DFT results

I41/amd Sn(100) on Immm V3B4(110); r²SCAN+rVV10; work of separation 2.45 J m⁻²; minimum interfacial distance 2.38 angstrom; contact potential difference Φ(film) − Φ(substrate) -0.79 eV
Hf (10-10)/YN (100) stack; r²SCAN+rVV10 (remark: this method failed a lab check: work of separation); work of separation 2.09 J m⁻²